[MACE-MPA-0 (machine-learned potential)] NbO2 (space group I41/amd), -3% biaxial strain in the (001) plane (remark: doubtful: it relaxed to a cell whose proportions differ from the given one's by over 8%): total energy per atom referenced to zero strain = 38.90 meV/atom, average in-plane stress (σxx + σyy)/2 (tensile > 0) = -16.76 GPa
[rev-vdW-DF2] AlCl3 (space group C2/c), at 2 GPa: theoretical VBM–CBM gap = 4.14 eV
[PBEsol+DMFT] CoPt₃ (space group P4/mmm, #123): largest persistent d-electron local moment in the paramagnet = 1.303 μB, largest equal-time local magnetic moment of any d shell = 1.791 μB, mass enhancement factor = 2.223
[TASK] CrPd₂O₆ (space group C2/m, #12), FM spin arrangement: net magnetic moment μ = 0.22 μB/atom
[r2SCAN+rVV10] Hf₃Pd₄Si₄ (space group Immm, #71): density of states within about 0.4 eV of the Fermi energy = 0.296 states/eV per atom
[TM] ordered Al₀.₅Ga₀.₅Te (space group Cm, #8), (001)-plane biaxial strain: +3% (remark: doubtful): electron band mass = 0.30 m_e
[MACE-MPA-0 (machine-learned potential)] Li₃TaS₃Te (space group R3m, #160): elastic stiffness coefficient c44 = 10.63 GPa, Poisson's ratio (Voigt–Reuss–Hill average) = 0.266, aggregate compressional wave velocity VP = 2.884 km/s, transverse elastic wave velocity in the polycrystal = 1.628 km/s, Debye temperature from elastic constants = 172.4 K
[PET-OMat-S (machine-learned potential)] ordered PbGe₀.₅Si₀.₅P₂ (space group I4̄, #82): enthalpy of formation = 0.03 eV atom⁻¹
[SOGGA11] VO₂ (space group Pa3̄, #205), lattice fixed to that of SnO₂: net magnetic moment μ = 0.33 μB/atom
[BEEF-vdW] Ti₈MnWCo₂ (space group C2/m, #12), applied [100]–[010] shear of +4.5%: density of states within about 0.4 eV of the Fermi energy = 1.349 states/eV per atom
[PET-MAD-S 1.6+D3(BJ) (machine-learned potential)] ordered Al₀.₅Ga₀.₅NbO₄ (space group Cm, #8): V/N = 12.0 Å3/atom
[DFT-r2SCAN] MnFe₆Ge₆ (space group Immm, #71): V/N = 13.6 Å3/atom
[r2SCAN+D3(BJ)] VPt₃S₃Se₅ (space group P3m1, #156) (remark: without LO-TO splitting): ω_max(Γ) = 333 1/cm
[PET-OMat-S (machine-learned potential)] NaAl₂S₃I (space group Cm, #8) (remark: without LO-TO splitting): ω_max(Γ) = 468 1/cm
[PET-OMat-S (machine-learned potential)] Ti₂Al₃Ru₃ (space group R3̄m, #166): V/N = 14.9 Å3/atom
[DFT-PBEsol] B2 W₀.₅Mo₀.₅ (remark: without LO-TO splitting): ω_max(Γ) = 189 1/cm